Simulation summary

According to r²SCAN, FePdTe4 (P2/m) has a net magnetic moment μ of 0.2 μB per atom.